MgZnHf₂O₆ in No. 146; rSCAN (remark: doubtful: it includes the strain energy of another functional's geometry); energy of mixing from ZnHfO3 and MgHfO3 in the R3c structure: 0.692 meV/atom